DFT results

Task: estimate the r²SCAN+rVV10 result for a surface Ir atom (bonded to 9 Ir, and to Cl of the adsorbate; 1.2 Å below the adsorbate-free surface's top heavy atom) beside intact adsorbed Cl2 on Ir(111), with a quarter layer of O in fcc hollows (2×2) (coverage 0.98 per nm²) (remark: at best metastable, as a reacted form is lower).
Answer: shortest Ir–Ir bond 2.72 Å, max. Ir-Ir bond distance 2.74 Å and bond length between surface Ir and adsorbate Cl 2.29 Å